- (101) BaCuSF surface (P4/nmm), top layer S, then CuF: r2SCAN azimuthally averaged tensile surface stress 0.6 N/m
- B₂CS (I4̄2d), vacant S site (Va(S)): r2SCAN with HSE06 band edges (remark: further charges may be stable) N_unpaired (q = +2) 0.00, N_unpaired (q = +1) 1, N_unpaired (q = 0) 0.00